Calculated properties

r2SCAN ΔSCF on r2SCAN+rVV10 geometries run on amorphous InGaZnO4 with a surface OH density of 6.9 nm⁻², surface Ga atom (bonded to 3 O, and to F of the adsorbate; 1.4 Å below the adsorbate-free surface's top heavy atom) beside intact adsorbed BF3, at a coverage of 0.86/nm² (remark: its lab check passed, but had no case like this; one small patch, and a learned potential made the glass; the surface is metastable, as it has a lower form; partly dissociated, with a bond stretched by over 18%; a bond of the surface opens) finished: Ga 2p3/2 chemical shift referenced to the substrate's own Ga 2p3/2 line = 1.05 eV, Ga 2p3/2 initial-state shift vs. the substrate line = 0.47 eV, screening component of the substrate-referenced gallium 2p3/2 binding-energy shift = 0.58 eV